Ca on Al's site next to interstitial H in wurtzite AlN (P63mc) (charge -1, spin 1/2, about Cs symmetry, nucleus: Ca with 4 N at 2.19 to 2.24 Å and 1 H at 2.27 Å, part of the defect, 2.27 Å from the atom with the most spin) was studied in DFT-HSE06 (remark: this charge is never the stable one; the isotropic part lacks core polarization), where its principal ⁴³Ca hyperfine value (smallest in size) equals 3.09 MHz, its principal ⁴³Ca hyperfine value (middle in size) equals 3.10 MHz and its principal ⁴³Ca hyperfine value (largest in size) equals 3.23 MHz.
An O vacancy neighboring a substitutional Ca impurity at the Al site in alpha-Al2O3 (R-3c) (charge +2, spin 1/2, about C1 symmetry, nucleus: Ca with 8 O at 2.10 to 2.79 Å, part of the defect, 2.78 Å from the atom with the most spin) was studied in DFT-HSE06 (remark: the isotropic part lacks core polarization), where its principal ⁴³Ca hyperfine value (smallest in size) equals 1.86 MHz, its principal ⁴³Ca hyperfine value (middle in size) equals 2.56 MHz and its principal ⁴³Ca hyperfine value (largest in size) equals 2.57 MHz.
Within DFT-HSE06, Ca on Hf's site next to interstitial H in monoclinic HfO2 (P21/c) (charge 0, spin 1/2, about C1 symmetry, nucleus: Ca with 1 H at 2.18 Å and 7 O at 2.21 to 2.48 Å, part of the defect, 2.48 Å from the atom with the most spin) (remark: this charge is never the stable one; the isotropic part lacks core polarization) is found to have a principal ⁴³Ca hyperfine value (smallest in size) of 0.94 MHz, a principal ⁴³Ca hyperfine value (middle in size) of 0.97 MHz and a principal ⁴³Ca hyperfine value (largest in size) of -2.76 MHz.
Within DFT-HSE06, a substitutional Ca impurity at the Ga site neighboring a substitutional Ca impurity at the Ga site in wurtzite GaN (charge -1, spin 1/2, about Cs symmetry, nucleus: Ca with 5 N at 2.20 to 2.93 Å, part of the defect, 2.29 Å from the atom with the most spin) (remark: the isotropic part lacks core polarization) is found to have a principal ⁴³Ca hyperfine value (smallest in size) of 1.42 MHz, a principal ⁴³Ca hyperfine value (middle in size) of 1.70 MHz and a principal ⁴³Ca hyperfine value (largest in size) of -4.45 MHz.